{"compound": "(011) orthorhombic Ag2HfTiO2(AsO4)2 surface", "space_group": "Pna2_1", "method": "r2SCAN+rVV10", "remark": "may be polar", "surface energy [J/m^2]": 1.07}
{"compound": "(010) monoclinic Co2FeAu3O6 surface", "space_group": "C2/m", "method": "r2SCAN+U", "surface energy [J/m^2]": 0.97}
{"compound": "monoclinic ruthenium tetraphosphide (RuP4)", "space_group": "C2/c", "method": "r2SCAN", "shear modulus [GPa]": 114, "Young modulus [GPa]": 276}
{"compound": "triclinic Cd4SnGe2SiAs8", "space_group": "P1", "method": "HSE06", "calculated E_g (direct) [eV]": 0.69}